Simulation summary

Calculations on hole-type charge carriers in CuAl2AsSe2 (#119) with r²SCAN+SOC (remark: The undoped crystal's own electrons and holes change the coefficient by 10 μV/K or more up to 10¹⁸ per cm³ at 900 K, and the second set's often at heavier doping and lower temperature too. Those values hang on the gap, and on giving electrons and holes the same relaxation time. r2SCAN usually makes a gap too narrow. HSE06 gives these bands a gap of 1.77 eV) yield a Seebeck coefficient at 600 K (doping 1e+18 per cm³) of 697 μV/K, a Seebeck coefficient at 600 K (doping 1e+19 per cm³) of 499 μV/K, a Seebeck coefficient at 600 K (doping 1e+20 per cm³) of 307 μV/K and a Seebeck coefficient at 600 K (doping 1e+21 per cm³) of 147 μV/K.

With HSE06+SOC, we obtain for n-type carriers in stannite Cu2CdGeTe4 a Seebeck coefficient at 600 K (doping 1e+18 per cm³) of -433 μV/K, a Seebeck coefficient at 600 K (doping 1e+19 per cm³) of -275 μV/K, a Seebeck coefficient at 600 K (doping 1e+20 per cm³) of -112 μV/K and a Seebeck coefficient at 600 K (doping 1e+21 per cm³) of -36 μV/K.